We ran r2SCAN+rVV10, against HSE06's band edges on a Pd atom occupying a Cu lattice site (Pd_{Cu}) in CuGaTeSe in I212121 and found that its defect's deepest level, from the nearer band edge is 0.51 eV.
We ran r2SCAN, against HSE06's band edges on an interstitial Co atom (Co_{i}) in bixbyite indium oxide in Ia-3 and found that its defect's deepest level, from the nearer band edge is 1.02 eV.
When a Na atom occupying an Y lattice site (Na_{Y}) in Y3BiO6 (yttrium bismuth oxide) in R-3 is calculated with r2SCAN, against HSE06's band edges, the defect's deepest level, from the nearer band edge is 1.02 eV.
We ran r2SCAN+rVV10, against HSE06's band edges on Tl on Pb's site in Pb2BrCl3 in C2/m and found that its defect's deepest level, from the nearer band edge is 1.35 eV, its defect's donor level, below the conduction-band bottom is 2.57 eV and its dopant acceptor level above the valence-band top is 1.35 eV.
We ran r2SCAN, against HSE06's band edges on a Sb atom occupying a Te lattice site (Sb_{Te}) in Cu2ZnSiTe2S2 in C2 and found that its defect's deepest level, from the nearer band edge is 0.24 eV, its defect's acceptor level, above the valence-band top is 0.24 eV, its defect's classical barrier to capture is 4.68 eV and its peak energy of the acceptor's emission is 1.43 eV.
When Ga on Ge's site in diamond-cubic Ge in Fd-3m is calculated with a hydrogen-like model (on r2SCAN's band mass) (remark: a hydrogen-like estimate), the defect's deepest level, from the nearer band edge is 0.01 eV and the Ga's acceptor level above the valence-band top is 0.01 eV.
We ran r2SCAN, against HSE06's band edges on a Zr antisite on the Pb site (Zr_{Pb}) in ordered PbZr0.75Ti0.25O3 in I4mm and found that its defect's deepest level, from the nearer band edge is 0.38 eV.
We ran r2SCAN+rVV10, against HSE06's band edges on interstitial H in As4S3 in Pnma (remark: relaxed again to a volume 9% larger than its try's) and found that its defect's deepest level, from the nearer band edge is 1.32 eV, its defect's donor level, below the conduction-band bottom is 1.32 eV, its defect's acceptor level, above the valence-band top is 1.47 eV and its formation energy of interstitial H⁺ at the valence-band top is 0.32 eV.
When a Be atom occupying an Al lattice site (Be_{Al}) in ordered In0.25Al0.75Sb in P-43m is calculated with a hydrogen-like model (on r2SCAN+rVV10's band mass) (remark: a hydrogen-like estimate), the defect's deepest level, from the nearer band edge is 0.05 eV and the dopant acceptor level above the valence-band top is 0.05 eV.
We ran r2SCAN, against HSE06's band edges on a N atom occupying an O lattice site (N_{O}) in Al2SnO5 (aluminum tin oxide) in Cmcm and found that its defect's deepest level, from the nearer band edge is 1.91 eV and its dopant acceptor level above the valence-band top is 1.91 eV.
We ran r2SCAN, against HSE06's band edges on an interstitial Mn atom (Mn_{i}) in Bi7Ta3O18 (bismuth tantalum oxide) in P1 and found that its defect's deepest level, from the nearer band edge is 1.74 eV.
When interstitial Be in La3YO6 in R-3 is calculated with r2SCAN, against HSE06's band edges, the defect's deepest level, from the nearer band edge is 0.97 eV.
When interstitial H in InGa7Sb8 in F-43m is calculated with r2SCAN+rVV10, against HSE06's band edges, the defect's deepest level, from the nearer band edge is 0.29 eV, the defect's donor level, below the conduction-band bottom is 0.29 eV, the defect's acceptor level, above the valence-band top is 0.33 eV and the formation energy of interstitial H⁺ at the valence-band top is 1.70 eV.
When an interstitial H atom (H_{i}) in Pb2Se5 (lead selenide) in P1 is calculated with r2SCAN+rVV10, against HSE06's band edges, the defect's deepest level, from the nearer band edge is 0.09 eV, the defect's donor level, below the conduction-band bottom is 0.62 eV, the defect's acceptor level, above the valence-band top is 0.09 eV and the formation energy of interstitial H⁺ at the valence-band top is 0.82 eV.
When an interstitial H atom (H_{i}) in ordered Ga0.2Al0.8Sb in Imm2 is calculated with r2SCAN+rVV10, against HSE06's band edges, the defect's deepest level, from the nearer band edge is 0.56 eV, the defect's donor level, below the conduction-band bottom is 1.04 eV, the defect's acceptor level, above the valence-band top is 0.56 eV and the formation energy of interstitial H⁺ at the valence-band top is 1.37 eV.
We ran r2SCAN, against HSE06's band edges on O vacancy in GaTiTaO6 in P42nm and found that its defect's deepest level, from the nearer band edge is 0.49 eV.